ZnS (F-43m), intrinsic stacking fault on (111), under 3% compressive strain along the plane's normal, counting the work against that constant stress, repeated every 51 Å by TASK on r²SCAN geometries (remark: not checked against measurements) => computed Eg without the fault 3.888 eV
GaP (F-43m), (111) coherent twin boundary, a rotation twin, under 3% compressive strain along the plane's normal, counting the work against that constant stress, repeated every 34 Å by HSE06 on r²SCAN geometries (remark: not checked against measurements) => computed Eg without the fault 1.977 eV
CSi (F-43m), (111) coherent twin boundary, a rotation twin, under 2% tensile biaxial strain in the plane, repeated every 35 Å by HSE06 on r²SCAN geometries (remark: not checked against measurements) => computed Eg without the fault 2.111 eV
InSb (F-43m), (111) lamella of four hexagonal-stacked layers, both faces together, repeated every 61 Å by HSE06 on r²SCAN geometries (remark: not checked against measurements; the cell has little or no gap) => computed Eg without the fault 0.251 eV